* spinel CoCr2O4 (Fd-3m): r²SCAN+U nearest-neighbour Co–O distance 1.98 Å, nearest-neighbour Cr–O distance 1.99 Å
* C₂₀H₁₄N₂O₂ (No. 2): r²SCAN+rVV10 nearest-neighbour H–O distance 1.00 Å, nearest-neighbour C–H distance 1.08 Å, nearest-neighbour C–N distance 1.32 Å, nearest-neighbour C–O distance 1.34 Å, NN C–C separation 1.37 Å
* sphalerite (ZnS): r2SCAN meta-GGA nearest-neighbour Zn–S distance 2.33 Å
* CuGdAs₂ (No. 129): r2SCAN meta-GGA nearest-neighbour Cu–As distance 2.49 Å, NN As–As separation 2.76 Å, nearest-neighbour Gd–As distance 2.97 Å
* Nb₈SrO₁₄ (No. 55): r2SCAN meta-GGA nearest-neighbour Nb–O distance 1.94 Å, nearest-neighbour Sr–O distance 2.69 Å
* InPd₂Y (No. 225): r2SCAN meta-GGA nearest-neighbour Pd–In distance 2.92 Å, nearest-neighbour Y–Pd distance 2.92 Å
* CaFe₂Ti₂P₆O₂₄ (No. 146): r2SCAN meta-GGA nearest-neighbour P–O distance 1.51 Å, nearest-neighbour Fe–O distance 1.85 Å, nearest-neighbour Ti–O distance 1.87 Å, nearest-neighbour Ca–O distance 2.37 Å
* α-MoGe₂: r2SCAN meta-GGA NN Ge–Ge separation 2.53 Å, nearest-neighbour Mo–Ge distance 2.58 Å
* PaOI₂ (No. 160): r²SCAN+rVV10 nearest-neighbour Pa–O distance 2.25 Å, nearest-neighbour Pa–I distance 3.27 Å
* VLiCl₄ (No. 2): r²SCAN+U+rVV10 nearest-neighbour V–Cl distance 2.33 Å, nearest-neighbour Li–Cl distance 2.47 Å
* MnSnO3 (R3c): r²SCAN+U nearest-neighbour Sn–O distance 2.04 Å, nearest-neighbour Mn–O distance 2.11 Å
* Mo₂KO₂Cl₆ (No. 12): r²SCAN+U+rVV10 nearest-neighbour Mo–O distance 1.88 Å, nearest-neighbour Mo–Cl distance 2.36 Å, nearest-neighbour K–Cl distance 3.16 Å